{"compound": "α-quartz GeO2", "space_group": "P3_121", "expt.": "density 4.25 g/cm³ (hexagonal, 298 K), cohesive energy 4.9094 eV per atom (hexagonal, 0 K)", "method": "r2SCAN+rVV10", "density [g/cm³]": 4.39, "cohesive energy [eV/atom]": 5.05}